Computed values

Pt$_2$Ni$_5$ (C2/m, #12), (100) face, d$_{slab}$ = 11.9 Å
functional: r2SCAN meta-GGA
density of states within about 0.2 eV of the Fermi level: 1.011 states/eV per atom
spin polarisation near the Fermi level: -69.00 %
largest spin moment on one atom: 1.019 μB

BaIrGa2 (R-3m), (10-10) surface, 12.3 Å film
functional: DFT-LDA
density of states within about 0.2 eV of the Fermi level: 0.578 states/eV per atom

Hf$_2$NiCu$_3$Ga$_2$ (P3m1, #156), (11$\bar{2}$0) face, d$_{slab}$ = 10.3 Å
functional: r2SCAN meta-GGA
density of states within about 0.2 eV of the Fermi level: 0.572 states/eV per atom

Pt$_5$PdCu$_6$ (P2/m, #10), (001) face, d$_{slab}$ = 13.0 Å
functional: r2SCAN+D3(BJ)-ATM
density of states within about 0.2 eV of the Fermi level: 0.817 states/eV per atom

LaNi$_2$Ga (P6$_3$/mmc, #194)
functional: r2SCAN+rVV10
density of states within about 0.2 eV of the Fermi level: 0.694 states/eV per atom

CeNi$_2$Si$_2$ (I4/mmm, #139)
functional: PBEsol+SOC
density of states within about 0.2 eV of the Fermi level: 1.198 states/eV per atom

HfTiTaPd (P4mm, #99)
functional: HSE06 hybrid DFT
density of states within about 0.2 eV of the Fermi level: 0.676 states/eV per atom
mean Fermi velocity: 5.107 10⁵ m/s

MnAuCuAl (F-43m)
functional: r2SCAN meta-GGA
density of states within about 0.2 eV of the Fermi level: 0.319 states/eV per atom
mean Fermi velocity: 8.276 10⁵ m/s
spin polarisation near the Fermi level: -18.83 %
largest spin moment on one atom: 3.900 μB

MoNiB$_2$ (P2$_1$/m, #11), (010) face, d$_{slab}$ = 6.0 Å
functional: DFT (PBEsol)
density of states within about 0.2 eV of the Fermi level: 0.492 states/eV per atom

WMo4Si3 (I4/mcm), (101) surface, 8.7 Å film
functional: MVS
density of states within about 0.2 eV of the Fermi level: 0.740 states/eV per atom

LaPt$_2$ZnSi (P4/nmm, #129)
functional: DFT-LDA
density of states within about 0.2 eV of the Fermi level: 0.745 states/eV per atom

Ti$_2$Pd$_3$ (Cmcm, #63), (110) face, d$_{slab}$ = 17.8 Å
functional: vdW-DF3-opt1
density of states within about 0.2 eV of the Fermi level: 0.892 states/eV per atom